Simulation summary

r²SCAN ΔSCF on HSE06 geometries run on a-SiO₂/a-InGaZnO₄ stack, Zn atom (bonded to 4 O at 1.95 to 2.19 Å and 1 Cl at 2.38 Å; bonded to the added Cl; 2.2 Å into the amorphous InGaZnO4 from the interface) at an O vacancy with added Cl (charge +1; 3.3 Å into the amorphous InGaZnO4 from the interface) in a stack (remark: atoms' shifts narrowly missed their lab check; one small model of the interface; includes a wider rearrangement of the stack) finished: E_B − ⟨E_B⟩ for Zn 2p (average taken inside the amorphous InGaZnO₄ without the defect) = 0.67 eV
HSE06 ΔSCF on r²SCAN geometries run on amorphous In-Ga-Zn oxide (In:Ga:Zn = 2:1:2), nearest metal to an H on metal at an O vacancy holding two H (charge 0) (remark: not checked against measurements; a learned potential made the glass; most sites include a lasting rearrangement of the glass) finished: site-averaged Zn 2p CLS (4 Zn sites, site BE minus mean Zn BE in the defect-free film) = 0.38 eV, Zn 2p CLS (min. of 4 Zn sites, site BE minus average Zn BE in the defect-free film) = -0.12 eV, Zn 2p core-level binding energy shift relative to the Zn average in the defect-free film (maximum over 4 sites where the atom is Zn) = 0.70 eV, 1σ spread of the Zn 2p core-level binding-energy shift over 4 sites where that atom is Zn = 0.39 eV
HSE06 ΔSCF on r²SCAN geometries run on cubic zinc monoselenide, Se-site vacancy next to a H interstitial defect, charge -1, atom: Zn with 1 Zn at 2.44 Å and 3 Se at 2.54 to 2.87 Å, 1.9 Å from the defect (remark: such values missed their lab check, which had only other elements) finished: Zn 2p XPS chemical shift relative to the defect-free host = -0.87 eV
LAK ΔSCF on r²SCAN geometries run on amorphous In-Ga-Zn-O (In:Ga:Zn = 5:1:6), Zn atom (with a share of the trapped electrons; neighbours O at 1.93, 2.02 and 2.14 Å; nearest metal Zn at 2.36 Å; 4.3 Å from the defect) at interstitial H (charge -1; as a hydroxyl; nearest metals Zn at 2.3 Å, In at 2.5 Å, Ga at 2.8 Å, In at 3.0 Å and Zn at 3.2 Å) (remark: not checked against measurements; a learned potential made the glass; it may ionize in a larger cell; metals trap two of the electrons, and in HSE06 such forms are almost never as stable as charge +1; includes a lasting rearrangement of the glass; without the cell's charged background, about 0.2 eV higher per unit of positive charge) finished: Zn 2p core-level binding energy shift relative to the Zn average in the defect-free film = -0.28 eV